* ordered Sr0.25Ca0.75HfO3 in Pm, monoclinic: r2SCAN density ρ 7.14 g/cm³, energy relative to the most stable decomposition products 8 meV per atom, cohesive energy (E_coh) 7.02 eV atom⁻¹
* HgScO2 in P2/m, (11-2) surface: r2SCAN ionisation energy 5.74 eV
* YRhO3 in R-3: r2SCAN magnetic moment per atom 0.00 Bohr magnetons per atom
* Al2Cd2O5 in Cc, monoclinic, (2 1 -1) slab: r2SCAN surface energy σ 1.33 J/m^2
* Sn4HfCa23O32 in Amm2, orthorhombic: r²SCANh formation energy -2.95 eV atom⁻¹
* Cd2S2O4 in I-42d, tetragonal: HSE06 theoretical bandgap 4.11 eV
* Ga3Co4Ni4CuO16 in P-4m2, tetragonal: r2SCAN largest local moment 1.47 Bohr magnetons, magnitude of the spin polarisation of the Fermi-level density of states 0.00 %
* Pd5Y2Si2 in P4/mmm, tetragonal, (0 0 1) slab: r2SCAN electron work function 2.99 eV
* IrAgTe4 in P2/m, monoclinic: r²SCAN+rVV10 modulus of rigidity (G) 30 GPa, Young's modulus (Y) 73 GPa
* Hf5Ti2N8 in Immm: r2SCAN density ρ 10.52 g/cm³, energy relative to the most stable decomposition products 26 meV per atom, cohesive energy (E_coh) 7.18 eV atom⁻¹, density of states at the Fermi level 0.27 per eV per atom
* AlZn2CuSi2O8 in R3, rhombohedral: the study of doping limits (r²SCAN, against HSE06's band edges) n-type doping limit below the CBM 1.72 eV
* GaIn5Pt3Cs in R-3m, rhombohedral, (0001) slab: r²SCAN+rVV10 surface energy σ 0.14 J/m^2